{"formula": "F8LiZn3", "sg": "Cm, monoclinic", "xc": "r²SCAN", "net magnetic moment [μB per atom]": 0.08}
{"formula": "CuGdSnTe3", "sg": "Cmcm, orthorhombic", "xc": "r2SCAN+rVV10", "net magnetic moment [μB per atom]": 0.00}
{"formula": "NNaPb", "sg": "P-1, triclinic", "xc": "r²SCAN", "net magnetic moment [μB per atom]": 0.00}
{"formula": "BaCu4O17P4Ti", "sg": "P4/nmm, tetragonal", "xc": "r2SCAN+U", "net magnetic moment [μB per atom]": 0.00}
{"formula": "Mn6O12Ta", "sg": "R-3, rhombohedral", "xc": "r2SCAN+U", "net magnetic moment [μB per atom]": 1.21}
{"formula": "NpRb3S8Y3", "sg": "R-3m, rhombohedral", "xc": "r2SCAN+rVV10", "net magnetic moment [μB per atom]": 0.00}
{"formula": "FeO4V-IV", "xc": "r2SCAN+U", "net magnetic moment [μB per atom]": 0.00}
{"formula": "Cl4Cs2F2Ru", "sg": "I4/mmm, tetragonal", "xc": "r2SCAN+rVV10", "net magnetic moment [μB per atom]": 0.00}
{"formula": "Ba5PuS6", "sg": "C2/m, monoclinic", "xc": "r2SCAN+rVV10", "net magnetic moment [μB per atom]": 0.00}
{"formula": "CrSeTe", "sg": "P3m1, trigonal", "xc": "r2SCAN+rVV10", "net magnetic moment [μB per atom]": 0.83}
{"formula": "SrEuZrTiO6", "sg": "F-43m", "xc": "r²SCAN", "net magnetic moment [μB per atom]": 0.70}
{"formula": "MgO12V5", "sg": "P1, triclinic", "xc": "r2SCAN+U", "net magnetic moment [μB per atom]": 0.17}
{"formula": "Fe2PtAl3", "sg": "P4/mmm", "xc": "r²SCAN", "net magnetic moment [μB per atom]": 0.00}
{"formula": "As2CsO8U", "sg": "P-3m1, trigonal", "xc": "r2SCAN+U", "net magnetic moment [μB per atom]": 0.00}
{"formula": "Cs3Pu2Se6Th", "sg": "C2/m, monoclinic", "xc": "r2SCAN+rVV10", "net magnetic moment [μB per atom]": 0.92}
{"formula": "Cr2Na3NpSe6", "sg": "C2/m, monoclinic", "xc": "r²SCAN", "net magnetic moment [μB per atom]": 0.83}
{"formula": "SrAg2RuF8", "sg": "P2/m", "xc": "r²SCAN", "net magnetic moment [μB per atom]": 0.00}
{"formula": "SrCa2P", "sg": "R-3m", "xc": "r2SCAN+rVV10", "net magnetic moment [μB per atom]": 0.21}
{"formula": "Ir3Ni3Ti2", "sg": "Pmmm, orthorhombic", "xc": "r²SCAN", "net magnetic moment [μB per atom]": 0.11}
{"formula": "tavorite-type CrFLiO4P", "xc": "r2SCAN+U", "net magnetic moment [μB per atom]": 0.38}
{"formula": "Cl8Co2PbTl", "sg": "R-3, rhombohedral", "xc": "r2SCAN+U+rVV10", "net magnetic moment [μB per atom]": 0.56}
{"formula": "FeMgY4", "sg": "C2/m, monoclinic", "xc": "r²SCAN", "net magnetic moment [μB per atom]": 0.00}
{"formula": "KAmSiS4", "sg": "P21", "xc": "r2SCAN+rVV10", "net magnetic moment [μB per atom]": 0.86}
{"formula": "Fe7O4(PO4)4", "sg": "P-1", "xc": "r2SCAN+U", "net magnetic moment [μB per atom]": 0.13}